First-principles data

SnPb₃Te₄ (space group P4/mmm, tetragonal)
functional: MACE-MPA-0 (machine-learned potential)
volume: 35 Å3/atom

YTa2Ge2 (space group I4/mmm)
functional: DFT (PBEsol)
volume: 19 Å3/atom